{"compound": "interstitial F diffusion along the Σ5 (310)[001] symmetric tilt boundary of CsCl-type RuAl", "method": "GGA-PBEsol", "remark": "not checked against measurements", "defect segregation energy with respect to bulk RuAl (negative = bound) [eV]": -2.71}